crystal, space group, case, measured, functional, remark, result
simple cubic Si, -, "+2% biaxial strain in the (111) plane, other dimensions held", -, LDA, -, DOS near E_F (about ±0.2 eV) 0.446 states/eV per atom; mean magnitude of the group velocity on the Fermi surface 12.86 10⁵ m/s; strain energy E_s 9.290 meV/atom; average of the two in-plane principal stresses (tension taken as positive) 4.481 GPa
Nb2WMoS6Se2, -, sheet, -, MS2, -, DOS near E_F (about ±0.2 eV) 0.508 states/eV per atom
orthorhombic PtCoB2, Pmn2_1, on the lattice of FeCoB2, -, r2SCAN+rVV10, -, DOS near E_F (about ±0.2 eV) 0.505 states/eV per atom
monoclinic CoAg2Cu, P2/m, "+1.6% biaxial strain in the (010) plane, other dimensions held", -, GGA-PBEsol, -, DOS near E_F (about ±0.2 eV) 0.935 states/eV per atom; mean magnitude of the group velocity on the Fermi surface 2.951 10⁵ m/s; spin polarization near the Fermi level -68.28 %; largest local spin magnetic moment μ_spin 1.732 μ_B; strain energy E_s 6.005 meV/atom
orthorhombic LaAu, Cmcm, +0.5% biaxial strain in the (001) plane, -, r²SCAN, -, DOS near E_F (about ±0.2 eV) 0.691 states/eV per atom; mean magnitude of the group velocity on the Fermi surface 4.723 10⁵ m/s; strain energy E_s 0.352 meV/atom; average of the two in-plane principal stresses (tension taken as positive) 0.368 GPa
Na2Al2SiPb, P4mm, -, -, LDA, doubtful, DOS near E_F (about ±0.2 eV) 0.199 states/eV per atom
δ-WN, P-6m2, -, -, revPBE, -, DOS near E_F (about ±0.2 eV) 0.528 states/eV per atom; mean magnitude of the group velocity on the Fermi surface 6.882 10⁵ m/s
fcc Pt, -, -, "shear modulus 63.7 GPa (fcc), Young's modulus 171 GPa (fcc, 293 K, static), C11 346.7 GPa (single crystal, 300 K), C12 251 GPa (cubic, single crystal, 298 K)", GGA-PBE, -, DOS near E_F (about ±0.2 eV) 1.893 states/eV per atom; mean magnitude of the group velocity on the Fermi surface 4.095 10⁵ m/s; Hill shear modulus 55.40 GPa; modulus of elasticity (Hill average) 154.9 GPa; elastic constant C11 312.3 GPa; elastic constant C12 223.6 GPa
MnFeTe2, -, "isolated sheet, +2% uniaxial strain in its plane, at right angles to a shortest lattice vector, other dimensions held", -, PW91, -, DOS near E_F (about ±0.2 eV) 0.638 states/eV per atom; spin polarization near the Fermi level 53.00 %; largest local spin magnetic moment μ_spin 2.114 μ_B
tetragonal IrPt2NiGe2, P-4m2, -, -, GGA-PBEsol, -, DOS near E_F (about ±0.2 eV) 0.385 states/eV per atom
trigonal PtZnGe2, P-3m1, on the lattice of PtZnSn2, -, optB88-vdW, -, DOS near E_F (about ±0.2 eV) 0.493 states/eV per atom; mean magnitude of the group velocity on the Fermi surface 6.305 10⁵ m/s
TiVCr2C2, P4mm, -, -, GGA-PBEsol, -, DOS near E_F (about ±0.2 eV) 0.454 states/eV per atom